Calculations on the reaction SiHF* → SiF* + H* on Si-terminated ZrSi2(021) (axes c < a < b) with r²SCAN+rVV10//rev-vdW-DF2 (remark: the same calculation in rev-vdW-DF2 missed its lab check; the barrier may be too low, as DFT didn't follow the whole path) yield an activation barrier from the adsorbed reactant of 0.17 eV. Calculations on the reaction AlH2(dmap)* → AlH2* + dmap* on Al-terminated NiAl(100) (dmap: 1-dimethylamino-2-propoxide) with rev-vdW-DF2 (remark: this method missed its lab check; only an estimate, as no saddle converged) yield an activation barrier from the adsorbed reactant of 1.67 eV and an energy of the transition state relative to the gas-phase reactant of -1.59 eV. Calculations on the reaction Cu(P(CH3)3)(acac)* → Cu(P(CH3)3)* + acac* on Al-terminated θ-CuAl2(001) precovered with 1.6 acac per nm² (1.83 nm² cell, acac: acetylacetonate) with optB88-vdW//rev-vdW-DF2 (remark: the same calculation in rev-vdW-DF2 missed its lab check on clean surfaces' barriers; the surface itself rearranges; an adsorbed state may be short-lived; it may split as it lands; the layer rearranges into a higher form than its reference, and a lower one may exist; only an estimate, as no saddle converged) yield an activation barrier from the adsorbed reactant of 0.27 eV. With r²SCAN+rVV10//rev-vdW-DF2, we obtain for formation of a CH₃C(CH₂)(CH₃)N ligand from surface-bound Mo((CH₃)₃CN)2(N(CH₃)₂)2 with loss of H*, giving Mo(CH₃C(CH₂)(CH₃)N)((CH₃)₃CN)(N(CH₃)₂)2* on Mo(110) with a 24.0 B/nm² precoverage (surface cell area 1.75 nm²) (remark: the same calculation in rev-vdW-DF2 missed its lab check on clean surfaces' barriers; the barrier may be far too high, as the path may not begin at the reactant's lowest pose; the search may have missed a lower arrangement of the layer) an activation barrier from the adsorbed reactant of 1.86 eV.